We ran rev-vdW-DF2 on the band of the Al-C stretch of CH3 bonded to Al and Hf (mixed with the Al-O stretch of OH bonded to Al and Hf; one mode per cell) at the reacting site after the step O-H* + AlMe3 → O-AlMe2* + CH4 on hydroxylated monoclinic HfO2(-111), with 2.3 terminal OH and 2.3 bridging OH per nm² (1.3 nm² cell) (remark: the product may have lower forms) and found that its mean length of the bonds involved in the stretch is 2.021 Å.
When vacancy-mediated migration of Sc in RuSi in No. 221 (on Ru's site, paired with a vacancy of Ru) is calculated with PBEsol on r²SCAN geometries (remark: not checked against measurements; an upper bound; activation energies built on it missed their lab check), the E_m (3D) is 3.73 eV and the highest transition-state energy among the impurity hops, referenced to the ground-state impurity–vacancy complex is 2.37 eV.